Simulation summary

Cleavage along a (0001) plane decorated with B interstitials in cobalt (space group No. 194) (Γ_B = 4.78 nm⁻² (1 per 4 primitive 2D cells), cell charge q = 0, cleaved between atomic planes spaced by 1.98 Å) was studied in r2SCAN on rescaled PBEsol geometries (remark: not checked against measurements), where its change in the work of rigid separation from the pure host value, per boron atom equals 0.20 eV, its σ<sub>max</sub> of the rigid traction–separation curve (estimated at the PBEsol peak position) equals 33.7 GPa and its estimated change in peak cohesive stress (σ<sub>max</sub> − σ<sub>max</sub>,pure)/σ<sub>max</sub>,pure at the PBEsol peak-traction opening equals -3.0 %.
(001) cleavage through a layer of substitutional B on Si sites in molybdenum disilicide (space group No. 139) (C11b, B areal density 2.44 atoms/nm², i.e. 1 per 4 primitive cells of the cleavage plane, no net charge, cleavage between layers separated by 1.33 Å, symmetric Si termination) was studied in PBEsol on rescaled r2SCAN geometries (remark: not checked against measurements; may be of another magnetic state), where its change in the work of rigid separation from the pure host value, per boron atom equals 0.14 eV, its peak cohesive stress in unrelaxed cleavage, approximated by the stress at r2SCAN's peak-stress opening equals 36.3 GPa and its relative shift of the maximum traction from the pure-crystal value, estimated at the opening of maximum traction in r2SCAN equals 1.3 %.